Simulation summary

Nb8Re in I4/mmm, at 12 GPa; DFT (LDA); density of states N(E) averaged over approximately EF ± 0.2 eV 1.038 states/eV per atom
Au₂Sb₃ in No. 194, at the lattice parameters of Au₂Bi₃; HISS; density of states N(E) averaged over approximately EF ± 0.2 eV 0.446 states/eV per atom
TiHf5NiPt in Pmm2; BEEF-vdW; density of states N(E) averaged over approximately EF ± 0.2 eV 1.202 states/eV per atom
ordered SrSn₀.₇₅Si₀.₂₅ in No. 25, [001] axis strained uniaxially by +1.5%; DFT (LDA); density of states N(E) averaged over approximately EF ± 0.2 eV 0.438 states/eV per atom; energy relative to the unstrained structure 1.424 meV per atom; σ (uniaxial, tension positive) 0.954 GPa
Zr3Au2In in P4/mmm, +2% uniaxial strain along [001]; DFT-r2SCAN; density of states N(E) averaged over approximately EF ± 0.2 eV 0.856 states/eV per atom; σ (uniaxial, tension positive) 1.442 GPa
V₅CuFe₄ in No. 123; rVV10; density of states N(E) averaged over approximately EF ± 0.2 eV 1.204 states/eV per atom; electron spin polarization in an energy window around EF 19.48 %; GH 65.29 GPa; Hill Young's modulus EH 177.1 GPa; elastic stiffness constant C11 297.4 GPa; elastic stiffness constant C12 130.4 GPa
Hf₂V₂SiGe in No. 107; DFT-PBEsol; density of states N(E) averaged over approximately EF ± 0.2 eV 0.509 states/eV per atom
NdScAs in No. 139; DFT-HSE06; density of states N(E) averaged over approximately EF ± 0.2 eV 0.396 states/eV per atom; electron spin polarization in an energy window around EF 58.29 %; maximum spin magnetic moment on a single atom 3.385 μB
Cr₂PdTe₆ in No. 162, [112̄0] axis strained uniaxially by +1%; r2SCAN+rVV10; density of states N(E) averaged over approximately EF ± 0.2 eV 0.384 states/eV per atom; electron spin polarization in an energy window around EF 21.08 %; maximum spin magnetic moment on a single atom 3.109 μB; energy relative to the unstrained structure 0.296 meV per atom; σ (uniaxial, tension positive) 0.431 GPa
IrPd₅ in No. 12; r2SCAN-L; density of states N(E) averaged over approximately EF ± 0.2 eV 1.687 states/eV per atom
Ba₂Au₄InSi₃ in No. 115; mBEEF; density of states N(E) averaged over approximately EF ± 0.2 eV 0.425 states/eV per atom
Pd₂Zn₃ in No. 164, +3% biaxial strain in (0001), no Poisson relaxation; LDA (VWN); density of states N(E) averaged over approximately EF ± 0.2 eV 0.368 states/eV per atom
Y₃Pt₂Ni₃ in No. 189; DFT (LDA); density of states N(E) averaged over approximately EF ± 0.2 eV 0.461 states/eV per atom
Ba₂SrCoSe₆ in No. 225; TM; density of states N(E) averaged over approximately EF ± 0.2 eV 1.278 states/eV per atom; electron spin polarization in an energy window around EF -25.78 %; maximum spin magnetic moment on a single atom 0.257 μB
Nb₆Cr in No. 12, +3% (010) biaxial strain; TM; density of states N(E) averaged over approximately EF ± 0.2 eV 1.226 states/eV per atom
ordered Ti₀.₈Zr₀.₂Fe in No. 123, external pressure of 6 GPa; optB88-vdW; density of states N(E) averaged over approximately EF ± 0.2 eV 0.425 states/eV per atom